Calculated properties

HSE06 hybrid DFT gives Sc3Y2N5 (Immm, No. 71) a calculated minimum direct energy gap of 1.492 eV.
HSE06@PBE gives ordered Sn0.2Ge0.8Te (Cm, No. 8) (-1.2% biaxial strain in the (001) plane) (remark: doubtful: the step to a band edge, which was taken from another method's bands, may not hold here) a calculated minimum direct energy gap of 0.788 eV.
HSE06 hybrid DFT gives an ultrathin sheet of MoSeS (molybdenum sulfoselenide) a calculated minimum direct energy gap of 2.002 eV.
GW (G0W0 from PBEsol) predicts that As2Te2ClI (P3m1) has a calculated minimum direct energy gap of 1.154 eV.
r²SCAN+rVV10 gives Li2TiWO6 (P4/m, No. 83) a calculated minimum direct energy gap of 2.327 eV.
PBE0 gives Sc2YGaN4 (Pmmm, No. 47) a calculated minimum direct energy gap of 2.353 eV.
r²SCAN0 gives ordered In0.5Ga0.5As (P3m1, No. 156) (on the lattice of InGaP2) a calculated minimum direct energy gap of 1.686 eV. In the lab, In0.5Ga0.5As (alloy, F-43m) shows a band gap of 0.72 eV (polycrystal, 300 K, direct, n = 5e16 to 2.5e18 cm-3, photoconductivity).
HSE06@PBE gives ordered GeS0.25Se0.75 (Pmc2_1, No. 26) (-3% uniaxial strain along [100], other dimensions held) a calculated minimum direct energy gap of 1.183 eV.